As measured, unstrained Na0.5Bi0.5TiO3 (alloy, R3c) has an optical gap of 3.03 eV (ceramic, direct-gap Tauc extrapolation, UV-visible Tauc plot). HSE06 gives NaBiTi2O6 (BNT) (R3) (+1.6% strain applied along the [0001] axis) a calculated band gap of 4.11 eV.

HSE06@PBE predicts that HfGeO4 (hafnium germanate) (P-4m2) has a calculated band gap of 2.29 eV.

PBE+D3(BJ) gives HfZr2Se6 (hafnium zirconium selenide) (C2/m) (+2.4% strain applied along the [100] axis) (remark: doubtful: the gap is so narrow that the bands may be crossed or inverted) a calculated band gap of 0.07 eV.

Experimentally, InS (orthorhombic, Pnnm) has a band gap of 1.9 eV. HSE06@PBE gives InS (indium(II) sulfide) (I4/mcm) a calculated band gap of 0.78 eV.

PBE0 gives ScIn2AlN4 (scandium indium aluminum nitride) (Pmm2) a calculated band gap of 2.60 eV.

PBE0@PBE predicts that YAl3N4 (yttrium aluminum nitride) (Cm) has a calculated band gap of 4.28 eV.

PBE predicts that TaW2MoS8 (tantalum tungsten molybdenum sulfide) (Pmm2) (shear strain of +6.75% between the [100] and [001] directions) has a calculated band gap of 0.00 eV.

GW (G₀W₀@PBE) gives 2H delafossite copper indium oxide a calculated band gap of 1.31 eV.